RPBE at r2SCAN's lattice predicts that a complex of Ge on the Y site and N on the O site (Ge_Y–N_O) in cubic yttrium(III) oxide (C1-symmetric defect with net charge -2) has a nitrogen–germanium bond distance in the defect center of 1.882 Å.